Simulation summary

## rhombohedral scandium indium aluminum oxide (ScIn$_2$AlO$_6$) [R3, No. 146], biaxially strained by +2.4% in the (0001) plane, cell otherwise fixed
DFT (PBEsol) results
average nearest-neighbor distance: 2.026 Å
shortest bond length from In to its first coordination sphere: 2.135 Å
longest In–X distance (X = first-shell neighbor): 2.318 Å

## rhombohedral tantalum niobium carbide (Ta$_4$Nb$_3$C$_7$) [R-3m, No. 166], biaxially strained by +3% in the (0001) plane, cell otherwise fixed
DFT (PBEsol) results
average nearest-neighbor distance: 2.257 Å
shortest bond length from C to its first coordination sphere: 2.244 Å
longest C–X distance (X = first-shell neighbor): 2.285 Å